Calculations on TbMn2Si2 (I4/mmm, #139) with DFT (r2SCAN) (remark: not the ground state; doubtful: the cell isn't fully relaxed) yield a magnetic moment per atom of 2.11 μB per atom. In experiments on it, the saturation moment per atom is 1.12 μB (ThCr2Si2 type, powder, 4.2 K, at 20 kOe, Faraday method).
Calculations on Cd2Zn2STe2Se (Pm, #6) with DFT (LDA) (remark: doubtful: it includes the strain energy of another functional's geometry) yield a formation energy of -0.46 eV atom⁻¹.
Calculations on Mn3Ni (Pm-3m, #221) with PET-OMat-S (machine-learned potential) yield an atomic volume of 11.3 A^3/atom.
Calculations on TiNi2B2 (I4/mmm, #139) with RPA@r2SCAN yield a formation energy of -0.53 eV atom⁻¹.